DFT results

## Ge$_{3}$Si$_{6}$C (No. 160)
BEEF-vdW results
DOS within ~0.2 eV of E$_{F}$: 0.051 states/eV per atom

## ScSnTe (P4/nmm), -0.5% biaxial strain in the (001) plane
hybrid DFT (HSE06) results
DOS within ~0.2 eV of E$_{F}$: 0.346 states/eV per atom
energy relative to the unstrained structure: 0.681 meV/atom
average of the two in-plane principal stresses (tension taken as positive): -0.863 GPa

## CuHf$_{2}$As$_{3}$ (No. 115)
rev-vdW-DF2 results
DOS within ~0.2 eV of E$_{F}$: 0.360 states/eV per atom

## Ta$_{2}$Ru (No. 164)
DFT (PBEsol) results
DOS within ~0.2 eV of E$_{F}$: 0.410 states/eV per atom
isotropically averaged Drude plasma energy: 4.747 eV
ħω_p,ab: 4.630 eV
ħω_p,c: 4.973 eV
orientationally averaged ρλ figure of merit: 13.27 10⁻¹⁶ Ω m²
resistivity–mean free path product in the basal plane: 13.92 10⁻¹⁶ Ω m²

## LaNi$_{3}$Cu$_{2}$ (No. 191)
HISS results
DOS within ~0.2 eV of E$_{F}$: 0.281 states/eV per atom

## Pd3Cd2 (I4/mmm)
DFT (PBEsol) results
DOS within ~0.2 eV of E$_{F}$: 0.304 states/eV per atom

## LaPd$_{2}$Ag$_{3}$ (No. 191)
r²SCAN+rVV10 results
DOS within ~0.2 eV of E$_{F}$: 0.292 states/eV per atom

## Al$_{3}$B$_{2}$P$_{3}$Sb$_{2}$ (No. 160)
hybrid DFT (HSE06) results
DOS within ~0.2 eV of E$_{F}$: 0.089 states/eV per atom

## TiPdRhGa (No. 119)
DFT-LDA results
DOS within ~0.2 eV of E$_{F}$: 0.577 states/eV per atom
⟨v$_{F}$⟩: 2.110 10⁵ m/s

## Sc$_{4}$PdNi$_{2}$Cu (No. 166), shear strain of +4.5% between the [0001] and [1$\bar{1}$00] directions
r²SCAN-L results
DOS within ~0.2 eV of E$_{F}$: 0.681 states/eV per atom

## diplatinum silicide (Pt$_{2}$Si) (No. 225)
SCAN+rVV10 results
DOS within ~0.2 eV of E$_{F}$: 0.517 states/eV per atom
⟨v$_{F}$⟩: 5.066 10⁵ m/s

## PtB (Pnma)
DFT (r2SCAN) results
DOS within ~0.2 eV of E$_{F}$: 0.164 states/eV per atom

## Al$_{5}$N$_{4}$As (No. 119)
DFT (PBEsol) results
DOS within ~0.2 eV of E$_{F}$: 0.134 states/eV per atom

## Ti$_{2}$RuPdGa$_{2}$ (No. 187), under 12 GPa
HSEsol results
DOS within ~0.2 eV of E$_{F}$: 0.422 states/eV per atom

## Sc$_{2}$RuCd$_{2}$ (No. 139), lattice parameters set to Sc$_{2}$RuZn$_{2}$ values
DFT (r2SCAN) results
DOS within ~0.2 eV of E$_{F}$: 0.355 states/eV per atom

## Cr$_{2}$Ga (No. 139)
DFT (PBEsol) results
DOS within ~0.2 eV of E$_{F}$: 0.874 states/eV per atom
⟨v$_{F}$⟩: 2.679 10⁵ m/s
polycrystalline shear modulus in the Voigt-Reuss-Hill approximation: 105.8 GPa
Young's modulus (Voigt–Reuss–Hill average): 272.0 GPa
single-crystal elastic constant C11: 355.9 GPa
single-crystal elastic constant C12: 149.4 GPa